DFT results

- OH-terminated amorphous SiO₂ (4.1 OH/nm²), reaction O-H* + O-Fe(C5H5)* → (O)2Fe* + CpH (later ligand exchange; following O-H* + FeCp2 → O-Fe(C5H5)* + CpH; the grafted Fe is bonded to one O and one OH of the surface), lateral cell area of 1.45 nm²: RPBE//r2SCAN+rVV10 (remark: r2SCAN+rVV10 missed its lab check on barriers; a spin crossing wasn't calculated; a structure isn't fully relaxed; may be largely strain; one patch of a glass that a learned potential made; the path was followed in a higher electronic state) energy barrier 1.56 eV, ΔE‡_rev (adsorbed products) 1.36 eV, max(E_j − E_i) over all states i and later states j of the reaction path, including the desorbed state 1.56 eV